Computed values

WC run on VCrMnGe (space group #216), -2.4% [110] uniaxial strain (remark: doubtful) finished: N(E) within ~0.2 eV of E_F = 0.850 states/eV per atom, ⟨v_F⟩ = 2.006 10⁵ m/s, μ_orb of the most magnetic element = 0.012 μB
HSE run on La2TiZnSb2O2 (space group #115) finished: lowest zone-centre optic mode frequency (negative when imaginary) = 62.44 cm⁻¹
r²SCAN run on Ta2NbW5 (space group Fmmm) finished: N(E) within ~0.4 eV of E_F = 0.523 states/eV per atom
MACE-MPA-0 (machine-learned potential) run on LaIrSbO6 (space group P-31m) finished: polycrystalline shear wave velocity = 2.466 km s⁻¹, θ_D^el = 339.0 K
r²SCAN run on Al6N3PAs2 (space group P3m1) finished: N(E) within ~0.4 eV of E_F = 0.056 states/eV per atom
SOGGA run on Ti3As (space group #223) finished: V/N = 15.1 Å³ per atom
HSE06+D3 run on tetragonal CHN (space group I4mm), at 2 GPa finished: lattice constant a = 4.043 Å, lattice parameter c = 4.189 Å, crystal density = 1.311 g/cm^3, mean nearest-neighbour (NN) spacing = 1.105 Å, min. C–1NN distance = 1.083 Å, largest C–ligand distance in the first coordination shell = 1.149 Å; vs measured: CHN (phase I (tetragonal, high-temperature), I4mm) at ambient pressure: a = 4.63, c = 4.34 Å (diffraction)
vdW-DF-C09 run on SbAlPAs (space group #160) finished: N(E) within ~0.2 eV of E_F = 0.404 states/eV per atom, ⟨v_F⟩ = 8.771 10⁵ m/s